First-principles data

Crystal & System & Functional & Result \\
\hline
gaseous SeF & name: selenium monofluoride & ωB97X-D3(BJ) & Se–F interatomic distance 1.740 Å \\
gaseous SeF4⁻ & doublet, anion of: selenium tetrafluoride & ωB97X-D3(BJ) & center–ligand internuclear distance R(Se–F) 1.875 Å; smallest F–Se–F bond angle 89 °; maximum F–Se–F valence angle 163 ° \\
gaseous SeF2⁻ & doublet, anion of: selenium difluoride & ωB97X-D3(BJ) & center–ligand internuclear distance R(Se–F) 1.951 Å; angle between two Se–F bonds 180 ° \\
gaseous SeF2 & - & PBE0-D3(BJ) & Se-F internuclear separation (center-ligand) 1.730 Å; IAO atomic charge at the Se centre 0.93 e; q_Bader(Se), central atom 1.21 e \\